amorphous InGaZnO4 with a low mass density of 5.24 g cm⁻³, O atom (bonded to 2 In and 1 Ga; 3.49 Å from the defect) at an O vacancy (charge 0; the missing O was bonded to 2 In and 1 Ga; nearest metals In at 1.7 Å, In at 1.8 Å, Ga at 2.2 Å, Ga at 2.9 Å and In at 3.4 Å) by DFT (r2SCAN) (remark: not checked against measurements; a learned potential made the glass; with the core hole its sign may differ) -> initial-state chemical shift of the O 1s binding energy from its mean in the defect-free film -0.63 eV, O 1s binding energy shift in the initial-state approximation, relative to the same atom without the defect -0.50 eV